Simulation summary

Compound; Space group; System; Method; Average volume per atom [Å^3/atom]
TiTaGaC; P-3m1; +1.5% biaxial strain in the (0001) plane; HISS; 14